Simulation summary

| Crystal | Theory | Remark | Result |
|---|---|---|---|
| surface reaction SiH2Cl2* → SiHCl2* + H* on the Ni-terminated δ-Ni2Si(100) surface (axes b < a < c) | RPBE//rev-vdW-DF2 | not checked against measurements | energy of reaction with all species adsorbed separately -0.07 eV |
| electron-induced fragmentation of gas-phase RhCl into Cl⁺, a neutral rhodium atom and 2 outgoing electrons | PBE0-D3(BJ)//ωB97X-D3(BJ) | not checked against measurements; a ground state's spin is unsure; an atom's spin-orbit lowering may be too small | thermodynamic threshold energy at 0 K 16.49 eV |